Relaxed structures from a DFT study of an N vacancy near the interface of Si3N4 on the polar faces of GaN

They can include metastable forms and reference structures, such as a clean host or a free molecule. Learned potentials proposed many of the starting structures, and made any amorphous part.

A periodic cell (Ga75H21N145Si50, charge -1), relaxed in r2SCAN:
291
Lattice="11.4786 0 0 -0.4415 11.4701 0 -0.2932 -0.2245 23.9293" pbc="T T T"
H 7.255 10.393 0.044
N 10.191 1.278 0.497
N 0.055 6.657 0.537
N 9.202 4.449 0.704
N 7.034 1.997 0.825
N 6.143 4.998 0.759
N 2.204 8.895 0.825
N 10.575 9.669 0.792
N 4.392 11.133 0.839
N 1.728 0.471 0.898
N 3.88 2.734 0.87
N 0.789 3.6 0.864
N 3.082 5.799 0.87
N 8.327 7.385 0.914
N 5.296 8.102 0.895
N 7.474 10.44 1.036
Ga 8.777 2.534 1.267
Ga 1.81 7.064 1.342
Ga 10.161 7.871 1.335
Ga 9.276 11.009 1.335
Ga 0.438 1.713 1.385
Ga 5.725 3.193 1.424
Ga 10.973 4.91 1.423
Ga 4.777 6.287 1.409
Ga 0.876 10.213 1.381
Ga 6.591 0.307 1.491
Ga 3.428 0.914 1.472
Ga 2.611 4.108 1.471
Ga 7.857 5.592 1.455
Ga 7.031 8.655 1.547
Ga 3.953 9.374 1.489
N 8.819 2.53 3.29
N 10.985 4.857 3.347
N 1.711 7.113 3.34
N 10.123 7.869 3.304
N 9.249 10.96 3.317
N 6.567 0.222 3.438
N 3.502 0.967 3.426
N 0.377 1.766 3.361
N 5.676 3.282 3.384
N 2.591 4.023 3.415
N 7.888 5.574 3.379
N 4.834 6.338 3.383
N 3.932 9.383 3.415
N 0.837 10.141 3.365
N 7.024 8.635 3.458
Ga 1.704 0.468 3.985
Ga 10.113 1.26 4.003
Ga 7.037 2.023 3.976
Ga 3.921 2.754 4.033
Ga 0.822 3.534 4.002
Ga 9.228 4.294 3.983
Ga 6.118 5.052 4.021
Ga 3.041 5.83 3.974
Ga -0.033 6.627 4.009
Ga 8.37 7.357 4.01
Ga 2.143 8.881 4.015
Ga 10.555 9.665 3.975
Ga 7.486 10.444 4.014
Ga 5.251 8.103 4.051
Ga 4.37 11.174 4.062
N 7.017 2.002 5.944
N 9.223 4.29 5.936
N 3.03 5.819 5.942
N 10.54 9.658 5.937
N 1.698 0.469 5.963
N 10.102 1.236 5.966
N 3.911 2.756 5.983
N 0.818 3.525 5.957
N 6.123 5.046 5.962
N -0.057 6.598 5.957
N 8.353 7.357 5.953
N 5.238 8.107 5.987
N 2.14 8.887 5.967
N 7.467 10.424 5.966
N 4.354 11.17 6.005
Ga 6.57 0.219 6.599
Ga 3.455 0.976 6.62
Ga 0.39 1.743 6.622
Ga 8.773 2.506 6.589
Ga 5.681 3.257 6.593
Ga 2.585 4.038 6.597
Ga 10.988 4.803 6.586
Ga 7.891 5.567 6.56
Ga 4.79 6.313 6.594
Ga 1.72 7.097 6.587
Ga 10.111 7.89 6.598
Ga 7.013 8.635 6.575
Ga 3.904 9.381 6.606
Ga 0.818 10.162 6.617
Ga 9.227 10.921 6.612
N 8.757 2.499 8.538
N 5.664 3.241 8.541
N 10.991 4.795 8.536
N 7.876 5.571 8.495
N 4.785 6.292 8.539
N 1.713 7.09 8.528
N 10.106 7.909 8.547
N 6.994 8.63 8.517
N 3.891 9.36 8.543
N 6.546 0.196 8.559
N 3.445 0.971 8.574
N 0.388 1.732 8.594
N 2.576 4.023 8.553
N 0.814 10.151 8.588
N 9.214 10.91 8.57
Ga 9.202 4.304 9.117
Ga -0.059 6.604 9.133
Ga 8.331 7.358 9.118
Ga 5.23 8.085 9.134
Ga 10.085 1.228 9.192
Ga 6.987 1.98 9.185
Ga 3.894 2.754 9.215
Ga 0.832 3.518 9.235
Ga 6.124 5.02 9.151
Ga 3.01 5.803 9.194
Ga 2.132 8.86 9.211
Ga 7.441 10.399 9.187
Ga 4.315 11.143 9.172
Ga 1.705 0.445 9.278
Ga 10.543 9.681 9.286
N 9.185 4.333 11.034
N -0.078 6.629 11.05
N 8.33 7.371 11.03
N 10.05 1.234 11.129
N 6.975 1.953 11.148
N 6.127 4.978 11.097
N 2.992 5.797 11.136
N 5.23 8.041 11.065
N 4.263 11.087 11.105
N 3.884 2.754 11.166
N 0.817 3.522 11.228
N 2.135 8.821 11.159
N 7.415 10.387 11.151
N 1.704 0.423 11.255
N 10.541 9.736 11.316
Ga 10.945 4.857 11.64
Ga 6.461 0.147 11.716
Ga 8.757 2.557 11.679
Ga 7.858 5.611 11.7
Ga 4.784 6.245 11.698
Ga 10.074 7.892 11.734
Ga 6.979 8.58 11.697
Ga 3.915 9.275 11.747
Ga 0.339 1.706 11.843
Ga 5.654 3.212 11.775
Ga 1.658 7.044 11.804
Ga 3.475 0.959 11.859
Ga 2.59 4.048 11.921
Ga 9.108 10.994 11.875
Ga 0.923 10.093 11.995
H 3.726 1.114 13.431
H 0.19 1.527 13.378
N 6.075 -0.024 13.542
N 8.899 2.936 13.524
N 10.762 5.168 13.563
N 8.047 5.743 13.613
N 4.992 6.085 13.589
N 9.958 7.786 13.628
N 6.95 8.26 13.578
N 1.367 7.103 13.72
N 4.035 8.656 13.725
N 2.929 4.266 13.792
N 8.989 -0.03 13.911
N 5.557 3.122 13.861
N 1.58 9.789 13.904
H -0.046 4.508 13.993
H 6.529 3.373 14.084
Si 9.119 4.547 14.069
Si 8.353 7.382 14.134
H 4.228 9.592 14.115
Si -0.249 6.798 14.246
Si 5.461 7.594 14.189
H 0.43 2.667 14.429
Si 4.532 4.64 14.354
Si 2.36 8.3 14.471
H 9.31 10.957 14.457
Si 5.582 1.314 14.573
Si 6.931 11.148 14.621
Si 8.802 1.695 14.681
N 0.532 3.394 15.141
Si 0.897 10.58 15.182
N 7.233 1.352 15.268
Si 2.156 3.895 15.265
N 1.525 0.785 15.445
N 10.662 10.636 15.53
N 9.18 4.298 15.735
N 10.084 1.819 15.833
N 3.346 2.731 15.842
N 8.386 7.77 15.841
N 4.616 0.449 15.871
N 5.635 7.635 15.897
N 6.551 10.151 15.933
N -0.425 6.711 15.983
N 4.685 4.829 16.083
N 2.763 7.983 16.148
Si -0.12 0.782 16.186
Si 10.588 3.428 16.167
Si 2.995 1.165 16.253
H 8.988 5.066 16.363
N 1.946 5.228 16.4
Si 6.981 8.552 16.447
Si 9.749 7.493 16.835
N 1.23 9.952 16.807
Si 4.316 7.915 16.898
Si 5.185 10.844 16.901
Si 4.524 3.336 16.964
H 6.447 2.085 17.113
Si 0.49 5.713 17.144
Si 3.432 5.377 17.225
Si -0.423 10.161 17.16
N 4.161 9.563 17.5
N 11.076 4.153 17.61
Si 2.429 9.138 17.618
N 5.683 2.389 17.717
N 10.178 8.89 17.753
N -0.158 0.278 17.854
N 2.569 1.307 17.907
H 6.827 5.963 17.89
N 9.4 6.386 18.085
N 4.059 6.686 18.119
N 6.65 0.105 18.168
N 3.488 3.968 18.204
N 6.989 8.744 18.161
H 1.999 0.572 18.303
N 0.62 6.744 18.542
Si 7.956 5.927 18.834
Si 7.208 10.379 18.844
Si 2.705 2.666 18.942
Si 10.127 3.799 19.078
Si 5.755 1.302 19.177
N 9.816 2.109 19.192
Si 10.604 6.496 19.345
N 8.808 10.694 19.322
Si 10.524 0.477 19.424
N 8.413 4.37 19.398
N 2.008 8.878 19.352
Si 9.867 9.279 19.392
H 8.845 2.04 19.489
Si 6.492 8.099 19.755
Si 4.276 6.265 19.853
Si 1.601 7.282 19.936
N 3.984 2.149 19.998
N 4.967 -0.185 20.07
N 1.423 3.005 20.052
N 10.994 4.963 20.056
N -0.4 10.31 20.053
N 5.44 4.867 20.18
N 9.957 7.818 20.243
N 2.571 5.853 20.256
N 7.546 6.861 20.261
N 6.445 2.437 20.391
N 4.9 7.889 20.366
N 6.655 9.73 20.362
N 2.13 0.297 20.542
Si 7.144 4 20.467
Si 1.183 4.649 20.626
Si 1.3 10.031 20.699
Si 3.754 0.64 20.847
Si 4.93 3.319 20.756
Si 4.902 9.77 20.969
H 10.695 10.408 21.002
Si 1.152 1.568 21.151
N 11.038 0.951 21.3
Si 8.786 7.398 21.438
N 0.72 7.318 21.551
H 0.564 8.337 21.714
Si 7.421 10.127 21.918
N 8.46 0.326 22.149
N 7.378 4.297 22.199
N 0.808 4.831 22.332
N 9.578 6.039 22.344
N 8.376 8.789 22.292
N 4.519 3.601 22.403
H 7.629 0.825 22.482
N 4.088 0.902 22.509
Si 9.873 1.298 22.545
N 5.766 10.186 22.539
N 1.718 2.308 22.609
N 10.145 3.081 22.571
H 5.474 6.104 22.554
Si -0.136 6.24 22.635
Si 8.991 4.421 22.85
Si 5.79 4.713 22.933
Si 4.215 10.803 23.002
Si 3.448 2.381 23.085
Si 0.411 3.372 23.069
H 1.952 8.724 23.729
H 10.211 9.433 23.699
H 7.989 7.299 23.83
H 5.034 7.934 23.805

A periodic cell (Ga75H21N145Si50, charge +1), relaxed in r2SCAN:
291
Lattice="11.4786 0 0 -0.4415 11.4701 0 -0.2932 -0.2245 23.9293" pbc="T T T"
N 10.167 1.26 0.454
N 0.059 6.624 0.548
N 9.194 4.417 0.706
N 6.117 4.958 0.746
N 7.005 1.961 0.769
N 3.858 2.693 0.827
N 10.544 9.645 0.786
N 1.677 0.453 0.889
N 0.78 3.574 0.865
N 3.062 5.772 0.863
N 8.304 7.361 0.895
N 5.248 8.073 0.949
N 2.162 8.861 0.873
N 7.403 10.402 0.865
N 4.222 11.14 0.877
Ga 8.732 2.506 1.272
Ga 10.144 7.846 1.339
Ga 9.212 10.969 1.288
Ga 6.502 0.254 1.383
Ga 0.398 1.693 1.401
Ga 5.7 3.15 1.418
Ga 10.967 4.883 1.441
Ga 4.751 6.269 1.419
Ga 1.801 7.033 1.389
Ga 0.841 10.194 1.409
Ga 2.608 4.084 1.473
Ga 7.832 5.566 1.456
Ga 6.985 8.637 1.522
Ga 3.912 9.344 1.549
Ga 3.344 0.927 1.55
N 8.786 2.515 3.273
N 10.101 7.852 3.298
N 9.203 10.948 3.271
N 6.528 0.196 3.361
N 0.343 1.755 3.365
N 5.65 3.26 3.369
N 2.572 4.008 3.414
N 10.964 4.841 3.353
N 7.865 5.559 3.371
N 4.812 6.317 3.392
N 1.691 7.095 3.368
N 7.005 8.628 3.434
N 0.805 10.135 3.383
N 3.456 0.969 3.472
N 3.898 9.372 3.46
Ga 1.663 0.458 4.023
Ga 10.076 1.242 3.993
Ga 7.004 1.988 3.954
Ga 0.802 3.522 4.013
Ga 9.202 4.279 3.984
Ga 6.097 5.033 4.023
Ga 3.023 5.815 3.995
Ga -0.058 6.614 4.022
Ga 8.343 7.349 4.004
Ga 2.11 8.871 4.043
Ga 10.515 9.657 3.969
Ga 7.444 10.437 3.994
Ga 3.899 2.753 4.058
Ga 5.233 8.089 4.054
Ga 4.346 11.169 4.065
N 6.997 1.994 5.927
N 9.204 4.286 5.934
N 8.333 7.357 5.947
N 10.514 9.66 5.933
N 7.444 10.426 5.95
N 1.673 0.469 5.987
N 10.08 1.234 5.958
N 3.895 2.76 6.001
N 0.801 3.524 5.966
N 6.108 5.041 5.964
N 3.012 5.818 5.958
N -0.078 6.597 5.968
N 5.223 8.106 5.991
N 2.116 8.889 5.989
N 4.338 11.174 6.01
Ga 6.553 0.218 6.602
Ga 3.437 0.977 6.628
Ga 0.365 1.745 6.632
Ga 8.751 2.504 6.584
Ga 5.671 3.254 6.597
Ga 2.567 4.039 6.61
Ga 10.967 4.803 6.593
Ga 7.876 5.569 6.56
Ga 4.778 6.313 6.598
Ga 1.7 7.098 6.599
Ga 10.089 7.892 6.599
Ga 6.997 8.637 6.572
Ga 3.888 9.382 6.61
Ga 0.792 10.162 6.631
Ga 9.203 10.922 6.609
N 8.745 2.512 8.541
N 10.977 4.808 8.547
N 7.87 5.586 8.498
N 4.778 6.308 8.547
N 1.7 7.106 8.541
N 6.988 8.643 8.518
N 6.538 0.208 8.565
N 3.434 0.981 8.588
N 0.376 1.742 8.608
N 5.66 3.252 8.55
N 2.563 4.035 8.567
N 10.094 7.922 8.552
N 3.88 9.374 8.554
N 0.802 10.166 8.607
N 9.203 10.924 8.572
Ga 9.188 4.318 9.125
Ga 6.119 5.037 9.149
Ga -0.071 6.62 9.14
Ga 8.321 7.372 9.124
Ga 5.226 8.104 9.134
Ga 10.071 1.242 9.195
Ga 6.982 1.99 9.192
Ga 3.888 2.768 9.207
Ga 0.815 3.531 9.238
Ga 3 5.821 9.189
Ga 2.122 8.875 9.223
Ga 7.434 10.41 9.184
Ga 4.31 11.155 9.173
Ga 1.695 0.459 9.288
Ga 10.531 9.693 9.287
N 8.327 7.398 11.045
N 10.048 1.258 11.139
N 9.175 4.36 11.052
N 6.127 5.011 11.1
N 2.99 5.825 11.133
N -0.082 6.657 11.063
N 5.236 8.08 11.074
N 4.269 11.111 11.119
N 6.977 1.969 11.166
N 3.885 2.778 11.171
N 0.804 3.544 11.236
N 2.131 8.852 11.185
N 7.421 10.408 11.154
N 1.716 0.45 11.295
N 10.542 9.76 11.329
Ga 10.938 4.886 11.642
Ga 6.474 0.158 11.721
Ga 8.758 2.582 11.69
Ga 7.852 5.645 11.717
Ga 4.783 6.286 11.675
Ga 10.071 7.917 11.744
Ga 6.986 8.61 11.711
Ga 3.497 0.99 11.824
Ga 5.662 3.247 11.762
Ga 1.658 7.067 11.808
Ga 3.915 9.299 11.752
Ga 0.332 1.731 11.854
Ga 2.578 4.075 11.89
Ga 9.113 11.014 11.861
Ga 0.914 10.117 12.016
H 0.174 1.527 13.39
H 3.935 1.195 13.467
N 8.925 2.969 13.544
N 6.075 -0.063 13.553
N 10.762 5.215 13.576
N 8.048 5.801 13.645
N 4.993 6.154 13.568
N 6.966 8.332 13.616
N 1.378 7.129 13.732
N 9.967 7.839 13.652
N 5.554 3.178 13.836
N 2.919 4.297 13.761
N 4.031 8.699 13.757
N 8.979 0 13.95
H -0.046 4.546 13.985
N 1.549 9.815 13.977
H 6.522 3.414 14.081
Si 9.12 4.592 14.076
H 4.221 9.644 14.125
Si 8.367 7.442 14.169
Si 5.475 7.648 14.196
Si 4.522 4.699 14.284
Si -0.241 6.842 14.251
H 0.412 2.656 14.405
Si 5.489 1.311 14.482
Si 2.359 8.326 14.487
H 9.285 10.974 14.484
Si 8.785 1.722 14.685
Si 6.915 11.183 14.652
N 0.528 3.386 15.117
N 7.191 1.395 15.24
Si 2.153 3.898 15.222
Si 0.85 10.575 15.265
N 1.455 0.79 15.509
N 9.188 4.331 15.742
N 10.623 10.618 15.681
N 3.355 2.729 15.794
N 4.601 0.469 15.899
N 10.038 1.829 15.912
N 5.674 7.687 15.917
N 8.425 7.876 15.898
N 4.655 4.894 16.002
N -0.396 6.772 16.003
N 6.565 10.247 16.041
Si 10.593 3.445 16.14
Si 2.97 1.174 16.233
N 2.756 7.985 16.179
Si -0.177 0.776 16.28
H 9.046 5.114 16.368
N 1.945 5.193 16.399
Si 7 8.628 16.49
H 6.597 2.215 16.748
Si 4.587 3.39 16.816
Si 9.795 7.562 16.88
Si 4.332 7.907 16.898
N 1.234 9.992 16.913
Si 5.128 10.864 16.926
Si 0.5 5.71 17.121
Si 3.439 5.371 17.188
Si -0.414 10.169 17.299
N 5.942 2.615 17.45
N 4.171 9.553 17.504
N 11.069 4.151 17.596
Si 2.446 9.11 17.63
N 2.562 1.309 17.877
H 6.838 6.084 17.906
N 10.213 8.91 17.928
N 11.205 0.254 18.014
N 9.444 6.387 18.059
N 4.079 6.652 18.1
N 3.616 3.936 18.156
N 6.984 8.828 18.239
H 2.046 0.566 18.325
H 9.04 2.061 18.32
N 6.51 0.157 18.368
N 0.659 6.67 18.549
Si 7.999 5.991 18.809
Si 6.001 1.736 18.912
Si 2.845 2.629 18.888
Si 7.11 10.397 18.99
N 9.658 2.155 19.129
Si 10.11 3.83 19.063
Si 10.655 6.383 19.323
N 2.06 8.754 19.336
N 8.447 4.454 19.38
Si 10.388 0.657 19.5
Si 10.169 9.195 19.626
N 8.842 10.61 19.747
N 4.298 1.966 19.772
Si 4.31 6.176 19.805
Si 6.546 8.072 19.792
Si 1.626 7.217 19.941
N 1.649 3.006 20.067
N -0.423 4.863 20.067
N 5.478 4.824 20.159
N 3.851 10.493 20.23
N 6.608 2.516 20.314
N 2.616 5.81 20.263
N 7.608 6.865 20.286
N 10.056 7.65 20.26
N 4.964 7.746 20.325
N 2.169 0.363 20.446
N -0.028 9.939 20.446
Si 7.207 4.113 20.48
N 6.588 9.736 20.538
Si 1.277 4.618 20.637
Si 1.82 10.048 20.633
Si 3.846 0.528 20.719
Si 5.034 3.245 20.727
Si 4.827 9.382 21.028
Si 1.208 1.58 21.084
H -0.374 10.654 21.083
N 11.031 0.992 21.15
Si 8.894 7.321 21.444
Si 8.069 10.199 21.44
N 0.783 7.325 21.579
H 0.295 8.222 21.56
N 8.514 0.324 22.115
N 7.391 4.332 22.206
N 8.624 8.826 22.176
N 4.541 3.483 22.338
N 0.871 4.803 22.333
N 4.096 0.82 22.395
N 9.63 5.99 22.36
N 10.175 3.075 22.548
H 5.382 6.03 22.522
Si 9.886 1.334 22.552
N 1.69 2.242 22.596
H 7.702 0.568 22.689
Si -0.07 6.21 22.671
N 4.824 9.546 22.665
Si 9.006 4.401 22.878
Si 5.766 4.671 22.936
Si 3.438 2.288 23.049
Si 0.439 3.353 23.08
Si 3.664 10.67 23.079
H 10.203 9.393 23.692
H 7.959 7.219 23.811
H 1.926 8.673 23.778
H 6.977 10.044 23.793
H 4.929 8.056 23.865

A periodic cell (Ga75H21N145Si50, net moment 1 μB), relaxed in r2SCAN:
291
Lattice="11.4786 0 0 -0.4415 11.4701 0 -0.2932 -0.2245 23.9293" pbc="T T T"
H 7.248 10.362 0.042
N 10.199 1.247 0.452
N 0.052 6.638 0.535
N 9.204 4.415 0.688
N 7.028 1.974 0.806
N 0.789 3.58 0.841
N 6.144 4.98 0.761
N 2.203 8.875 0.83
N 10.574 9.645 0.788
N 4.384 11.119 0.838
N 1.725 0.445 0.861
N 3.863 2.717 0.856
N 3.08 5.786 0.859
N 8.328 7.363 0.921
N 5.295 8.087 0.897
N 7.468 10.419 1.03
Ga 8.772 2.51 1.259
Ga 10.158 7.852 1.346
Ga 9.274 10.986 1.327
Ga 0.438 1.69 1.369
Ga 5.72 3.172 1.419
Ga 10.973 4.886 1.419
Ga 4.774 6.272 1.415
Ga 1.808 7.044 1.354
Ga 0.873 10.194 1.39
Ga 6.59 0.29 1.497
Ga 3.415 0.9 1.473
Ga 2.608 4.098 1.47
Ga 7.861 5.568 1.455
Ga 3.952 9.355 1.495
Ga 7.03 8.632 1.556
N 0.379 1.751 3.344
N 8.82 2.514 3.277
N 10.987 4.842 3.339
N 1.712 7.099 3.343
N 10.125 7.855 3.308
N 9.249 10.948 3.307
N 6.566 0.209 3.437
N 3.498 0.955 3.421
N 5.676 3.266 3.376
N 2.591 4.012 3.41
N 7.892 5.557 3.376
N 4.834 6.325 3.384
N 3.932 9.372 3.416
N 0.838 10.131 3.365
N 7.025 8.622 3.462
Ga 1.703 0.458 3.992
Ga 10.115 1.246 3.999
Ga 7.038 2.01 3.978
Ga 3.92 2.743 4.034
Ga 0.822 3.519 4
Ga 9.23 4.278 3.983
Ga 6.119 5.038 4.021
Ga 3.042 5.818 3.982
Ga -0.032 6.612 4.013
Ga 8.37 7.342 4.014
Ga 2.143 8.869 4.021
Ga 10.555 9.654 3.978
Ga 7.486 10.432 4.017
Ga 5.251 8.091 4.057
Ga 4.368 11.164 4.065
N 7.021 1.996 5.943
N 9.227 4.282 5.933
N 3.033 5.812 5.946
N 10.543 9.652 5.938
N 1.7 0.463 5.965
N 10.107 1.23 5.961
N 3.914 2.75 5.983
N 0.822 3.517 5.955
N 6.126 5.039 5.961
N -0.054 6.589 5.959
N 8.356 7.349 5.955
N 5.24 8.101 5.99
N 2.143 8.881 5.97
N 7.471 10.418 5.966
N 4.357 11.165 6.007
Ga 6.574 0.213 6.602
Ga 3.458 0.971 6.624
Ga 0.393 1.738 6.626
Ga 8.777 2.499 6.59
Ga 5.684 3.251 6.596
Ga 2.588 4.031 6.6
Ga 10.992 4.796 6.589
Ga 7.895 5.559 6.562
Ga 4.795 6.306 6.598
Ga 1.723 7.092 6.593
Ga 10.115 7.883 6.6
Ga 7.017 8.629 6.578
Ga 3.907 9.376 6.612
Ga 0.822 10.156 6.622
Ga 9.231 10.916 6.614
N 8.764 2.499 8.541
N 5.671 3.241 8.545
N 10.997 4.794 8.54
N 7.883 5.569 8.498
N 4.791 6.292 8.544
N 1.72 7.092 8.534
N 10.113 7.909 8.549
N 7 8.63 8.52
N 6.553 0.197 8.562
N 3.45 0.971 8.579
N 0.394 1.731 8.599
N 2.581 4.023 8.558
N 3.896 9.36 8.55
N 0.821 10.153 8.593
N 9.22 10.912 8.572
Ga 9.208 4.304 9.123
Ga -0.052 6.605 9.136
Ga 8.338 7.358 9.119
Ga 5.237 8.085 9.138
Ga 10.091 1.23 9.197
Ga 6.996 1.981 9.188
Ga 3.901 2.755 9.217
Ga 0.837 3.518 9.24
Ga 6.131 5.021 9.154
Ga 3.016 5.804 9.197
Ga 2.137 8.862 9.22
Ga 7.448 10.4 9.187
Ga 4.322 11.144 9.174
Ga 1.712 0.447 9.285
Ga 10.55 9.682 9.285
N 9.193 4.339 11.044
N 8.338 7.379 11.033
N 10.061 1.242 11.136
N 6.136 4.986 11.103
N 3 5.802 11.142
N -0.067 6.636 11.055
N 5.239 8.047 11.073
N 4.273 11.094 11.11
N 6.987 1.96 11.155
N 3.893 2.76 11.172
N 0.824 3.528 11.236
N 2.141 8.832 11.175
N 7.426 10.393 11.154
N 1.716 0.43 11.269
N 10.551 9.743 11.318
Ga 10.954 4.866 11.645
Ga 6.473 0.153 11.714
Ga 8.768 2.563 11.689
Ga 7.866 5.622 11.705
Ga 4.792 6.252 11.701
Ga 10.083 7.899 11.731
Ga 6.989 8.588 11.699
Ga 3.925 9.283 11.747
Ga 5.665 3.22 11.775
Ga 1.668 7.05 11.809
Ga 3.489 0.966 11.86
Ga 0.347 1.713 11.852
Ga 2.598 4.054 11.922
Ga 9.121 11 11.87
Ga 0.925 10.103 12.005
H 3.78 1.128 13.444
H 0.2 1.526 13.389
N 6.088 -0.023 13.543
N 8.923 2.946 13.54
N 10.774 5.19 13.573
N 8.06 5.766 13.62
N 4.998 6.098 13.597
N 9.973 7.811 13.628
N 6.96 8.278 13.586
N 1.382 7.116 13.73
N 4.04 8.673 13.738
N 2.938 4.271 13.798
N 9.005 -0.014 13.926
N 5.566 3.133 13.864
N 1.557 9.804 13.947
H -0.033 4.529 13.995
H 6.537 3.38 14.092
Si 9.129 4.565 14.071
Si 8.371 7.407 14.138
H 4.241 9.611 14.121
Si 5.473 7.607 14.191
Si -0.238 6.823 14.25
H 0.435 2.665 14.436
Si 4.542 4.647 14.354
Si 2.365 8.321 14.474
H 9.31 10.965 14.476
Si 5.575 1.316 14.559
Si 6.942 11.161 14.62
Si 8.81 1.707 14.697
N 0.537 3.397 15.145
Si 0.872 10.587 15.232
N 7.233 1.363 15.271
Si 2.162 3.9 15.265
N 1.507 0.793 15.49
N 10.645 10.645 15.635
N 9.183 4.318 15.738
N 3.347 2.731 15.849
N 8.421 7.822 15.846
N 4.629 0.449 15.885
N 10.078 1.831 15.884
N 5.66 7.642 15.902
N 6.569 10.166 15.937
N -0.409 6.757 15.996
N 4.692 4.829 16.088
Si 10.593 3.449 16.16
N 2.778 8.015 16.163
Si -0.123 0.799 16.25
Si 3.002 1.164 16.264
H 9.016 5.101 16.357
N 1.949 5.24 16.405
Si 7.004 8.572 16.446
Si 9.768 7.54 16.86
Si 4.346 7.918 16.904
N 1.24 9.995 16.872
Si 5.224 10.855 16.908
Si 4.528 3.335 16.967
H 6.415 2.051 17.078
Si 0.489 5.734 17.137
Si 3.44 5.381 17.221
Si -0.412 10.182 17.26
N 4.201 9.571 17.513
N 11.063 4.187 17.603
Si 2.471 9.151 17.583
N 5.681 2.367 17.716
N 2.582 1.309 17.92
H 6.788 6.022 17.851
N 10.216 8.898 17.856
N -0.17 0.306 17.963
N 9.377 6.397 18.066
N 4.059 6.691 18.122
N 6.742 0.112 18.183
N 3.494 3.976 18.207
N 7.023 8.756 18.165
H 2.001 0.582 18.31
N 0.593 6.736 18.564
H 8.692 2.132 18.738
Si 7.912 5.972 18.799
Si 2.696 2.683 18.932
Si 7.282 10.368 18.868
Si 10.054 3.865 19.04
N 9.636 2.19 19.112
Si 5.819 1.293 19.17
N 8.353 4.414 19.35
Si 10.562 6.478 19.343
N 2.072 8.835 19.318
Si 10.346 0.659 19.387
N 8.89 10.687 19.421
Si 9.961 9.265 19.528
Si 6.478 8.11 19.746
Si 4.266 6.274 19.854
Si 1.585 7.259 19.927
N 4.976 -0.153 20.039
N 1.364 2.998 19.996
N 3.907 2.19 20.052
N 10.943 4.946 20.059
N 5.415 4.879 20.182
N 2.55 5.855 20.271
N 7.487 6.848 20.256
N 9.883 7.743 20.261
N 6.415 2.455 20.381
N 4.881 7.919 20.352
N 6.663 9.736 20.358
N -0.215 9.967 20.351
Si 7.119 4.019 20.451
Si 1.484 9.991 20.549
N 2.144 0.254 20.553
Si 1.14 4.636 20.608
Si 3.771 0.665 20.842
Si 4.902 3.333 20.758
Si 4.894 9.779 20.935
H -0.563 10.704 20.978
N 10.992 0.941 21.125
Si 1.14 1.564 21.074
Si 8.724 7.348 21.454
N 0.666 7.362 21.532
H 0.092 8.201 21.482
Si 7.399 10.096 21.927
N 8.441 0.297 22.136
N 7.369 4.29 22.185
N 0.795 4.827 22.317
N 8.325 8.743 22.309
N 4.507 3.603 22.41
N 9.561 6.01 22.351
H 7.627 0.792 22.517
N 4.088 0.898 22.505
Si 9.849 1.276 22.503
N 10.148 3.043 22.529
N 5.724 10.17 22.514
N 1.686 2.278 22.554
H 5.476 6.096 22.559
Si -0.154 6.229 22.644
Si 8.981 4.39 22.841
Si 5.784 4.705 22.942
Si 4.203 10.811 23.014
Si 3.433 2.375 23.073
Si 0.405 3.356 23.05
H 1.956 8.676 23.736
H 10.203 9.403 23.696
H 7.987 7.288 23.839
H 5.036 7.915 23.806
